First-principles data

Task: estimate the r2SCAN+D3(BJ) result for monoclinic HfTiSnS₆ in #8.
Answer: harmonic mean of the directional hole effective masses 0.916 m_e

Task: estimate the rSCAN result for tetragonal Al$_{2}$SSe$_{2}$ in I4$_{1}$md, No. 109 (-1.2% [110] uniaxial strain).
Answer: harmonic mean of the directional hole effective masses 0.555 m_e

Task: estimate the EV93 result for C10H8BrN3O2 in P21/m (+2% biaxial strain in the (001) plane, other dimensions held) (remark: doubtful: the k-points may have missed a band edge, or a crossing of bands).
Answer: harmonic mean of the directional hole effective masses 6.737 m_e

Q: What does rVV10 give for triclinic C$_{32}$H$_{30}$O$_{8}$S$_{2}$ in P$\bar{1}$, No. 2 (remark: doubtful)?
A: The harmonic mean of the directional hole effective masses is 5.162 m_e.

Task: estimate the vdW-DF3-opt2 result for monoclinic TlTaO$_{4}$ in P2/c, No. 13 (remark: doubtful).
Answer: harmonic mean of the directional hole effective masses 1.003 m_e

Task: estimate the revTPSS result for BaTiPb2O6 in P4mm.
Answer: harmonic mean of the directional hole effective masses 1.560 m_e

Task: estimate the rev-vdW-DF2 result for HfSnPtSe6 in R3 (at 1 GPa) (remark: doubtful: the gap is so narrow that the bands may be inverted).
Answer: harmonic mean of the directional hole effective masses 0.337 m_e

Task: estimate the r2SCAN result for NaAlS2 in I-42d.
Answer: harmonic mean of the directional hole effective masses 0.807 m_e

Task: estimate the LDA result for triclinic C$_{4}$H$_{8}$N$_{10}$S$_{8}$ in P$\bar{1}$, No. 2.
Answer: harmonic mean of the directional hole effective masses 1.626 m_e

Q: What does r2SCAN give for LuAgMo2O8 in P-3m1 (at 10 GPa)?
A: The harmonic mean of the directional hole effective masses is 4.085 m_e.

Q: What does mBEEF give for anatase (titanium(IV) oxide)?
A: The harmonic mean of the directional hole effective masses is 1.523 m_e.
Experiment gives it a hole mass of 0.8 m_e (anatase, 298 K).

Q: What does SCAN give for rhombohedral InBN$_{2}$ in R3m, No. 160?
A: The harmonic mean of the directional hole effective masses is 0.353 m_e.